{"compound": "trigonal BaNa2S2", "space_group": "P-3m1", "method": "r2SCAN+rVV10", "density of states effective mass for electrons [m₀]": 1.8, "conduction-band effective DOS at room temperature [cm⁻³]": 5.8e+19, "energy separation between the two lowest conduction bands [eV]": 1.47, "m_h* [m₀]": 2.4, "density-of-states mass m_d* for holes [m₀]": 7.0, "300 K effective density of valence-band states N_V [cm⁻³]": 4.7e+20}
{"compound": "orthorhombic LaMg6Sr", "space_group": "Amm2", "method": "DFT (r2SCAN)", "Sr-site V_zz [×10²¹ V/m²]": -2.27, "quadrupole asymmetry parameter for strontium": 0.32, "Sr quadrupolar coupling constant C_Q (absolute value) [MHz]": 16.8, "max. NQR freq. (Sr) [MHz]": 2.77, "La-site V_zz [×10²¹ V/m²]": 4.61, "quadrupole asymmetry parameter for lanthanum": 0.14}
{"compound": "tetragonal F6NaTiTl2", "space_group": "I4/mmm", "method": "r2SCAN+U shifted to the HSE06 gap", "theoretical offset of the absorption onset above the band gap [eV]": 3.05, "optical absorption edge at 10 μm⁻¹ (direct transitions only) [eV]": 5.96, "α_dir(589 nm) [per μm]": 0.00, "ideal PCE at 0.5 μm absorber thickness (direct transitions only) [%]": 0.7}
{"compound": "orthorhombic Y2C (yttrium hypocarbide)", "space_group": "Cmcm", "method": "DFT (r2SCAN)", "E_f [eV/atom]": -0.3}
{"compound": "MoGaAl4", "space_group": "Cmc21", "method": "DFT (r2SCAN)", "occupation n_3p per Al atom": 2.0, "aluminum 3p band centre (filled states only, Fermi level at zero) [eV]": -4.29}
{"compound": "monoclinic GeLa4Si", "space_group": "C2/c", "method": "DFT (r2SCAN)", "average volume of lanthanum atoms by Bader partitioning [Å^3]": 29.3, "average volume of germanium atoms by Bader partitioning [Å^3]": 30.0, "average volume of silicon atoms by Bader partitioning [Å^3]": 34.2}
{"compound": "tetragonal BiIn2Se4", "space_group": "P4/nnc", "method": "r2SCAN+rVV10", "stiffness coefficient c11 [GPa]": 44.7, "stiffness coefficient c12 [GPa]": 2.9, "stiffness coefficient c13 [GPa]": 9.2, "stiffness coefficient c33 [GPa]": 74.6, "stiffness coefficient c44 [GPa]": 11.4, "stiffness coefficient c66 [GPa]": 11.9}
{"compound": "MoCrIr6", "space_group": "P4/mmm", "method": "DFT (r2SCAN)", "absolute local spin moment on Mo including SOC [μ_B]": 0.31, "absolute local spin moment on Cr including SOC [μ_B]": 2.64, "total spin magnetic moment with spin-orbit coupling [μB per formula unit]": 2.26}
{"compound": "Sc4InAl", "space_group": "P-6m2", "method": "DFT (r2SCAN)", "local magnetic moment on In [μ_B]": -0.04, "local magnetic moment on Al [μ_B]": -0.06}
{"compound": "hexagonal GaMg3Y3Zn2", "space_group": "P-62m", "method": "DFT (r2SCAN)", "average Bader charge of Y [e]": 1.49, "average Bader charge of Mg [e]": 1.29, "average Bader charge of Zn [e]": -2.56, "average Bader charge of Ga [e]": -3.21}
{"compound": "tetragonal As3Ca2Ni4Sb", "space_group": "P-4m2", "method": "DFT (r2SCAN)", "bulk elastic modulus [GPa]": 104}
{"compound": "hexagonal BiInMg14", "space_group": "P-6m2", "method": "DFT (r2SCAN)", "shear modulus G [GPa]": 17.7, "elastic modulus (E) [GPa]": 46.5, "Poisson coefficient": 0.31, "mass per unit volume [g/cm^3]": 3.01, "bulk modulus B [GPa]": 41.8, "universal elastic anisotropy index": 0.08}